Within RPBE, TbPtP(101̄1) surface [P6̄m2, no. 187] is found to have an energy of carbon adsorption with the revised Perdew–Burke–Ernzerhof (RPBE) functional of 2.72 eV, a ΔE_CH₃* (RPBE) of 0.36 eV and a difference in adsorption energy (C minus CH₃) calculated with the RPBE functional of 2.36 eV.
Within RPBE, Rh₃CuSn₂(310) surface [C2/m, no. 12] is found to have an energy of carbon adsorption with the revised Perdew–Burke–Ernzerhof (RPBE) functional of 2.68 eV.